First-principles data

Task: estimate the PBEsol result for monoclinic Al2SeSTe (Cc).
Answer: bulk modulus 26 GPa

Q: What does r²SCAN give for trigonal RuCoPbO6 (P312)?
A: The density of states within about 0.4 eV of the Fermi level is 0.386 states/eV per atom, the spin polarisation near the Fermi level is 58.22 % and the largest spin moment on one atom is 1.004 μB.

Q: What does r²SCAN give for the (010) monoclinic Ti3In2Se6 surface (C2/m) (thickness t = 10.6 Å)?
A: The calculated band gap is 0.00 eV.

Q: What does r2SCAN+D3(BJ) give for a Br_Te center in hexagonal ordered MoSe1.5Te0.5 (P-6m2) (substituted fraction x = 1/6) (remark: doubtful)?
A: The net spin moment of the cell is 0.248 μB and the largest spin moment on one atom is 0.052 μB.

Task: estimate the PET-OMat-S (machine-learned potential) result for a V_Si^× center (site 1 of 4) in tetragonal CSi7 (P-4m2) (in the carbon-rich limit, using a cell of 32 atoms).
Answer: defect formation energy 3.05 eV

Task: estimate the PBEsol+D3(BJ) result for the (001) surface of rock-salt GaP (Fm-3m) (7.6 Å film) (remark: doubtful: it includes the strain energy of another functional's geometry).
Answer: surface energy 1.00 J/m²
When GaP (zinc-blende, F-43m) is measured, the surface energy is 1.9 J/m² ((110) face).

Q: What does r²SCAN give for Re substituting for Bi in GeBi2Te4 (R-3m) (1 in 8)?
A: The net spin moment of the cell is 2 μB and the largest spin moment on one atom is 1.346 μB.

Task: estimate the PET-OMAD-S (machine-learned potential) result for the (110) surface of Cs2Hg3Ge2S8 (P-1) (8.0 Å film).
Answer: surface energy 0.21 J/m²

Task: estimate the r2SCAN+D3(BJ) result for a Pd_Zn center in ilmenite-type ZnTiO3 (R-3) (substituted fraction x = 1/8).
Answer: calculated widest gap near the Fermi level 1.440 eV and calculated gap between filled and empty levels 1.440 eV
Measurements on undoped ZnTiO3 (R-3) find a band gap of 3.1 eV.

Q: What does HSE06 give for the (100) orthorhombic Ni2AuZn surface (Pmmn) (thickness t = 4.2 Å) (remark: doubtful: it includes the strain energy of another functional's geometry)?
A: The surface energy is 1.37 J/m².

Q: What does r2SCAN+rVV10 give for the (10-10) hexagonal TaWCo4 surface (P63mc) (thickness t = 8.1 Å)?
A: The density of states within about 0.2 eV of the Fermi level is 1.331 states/eV per atom.

Q: What does PBEsol give for the (10-10) surface of MgPb2Se3 (P-3m1) (7.2 Å film)?
A: The electron affinity is 3.87 eV.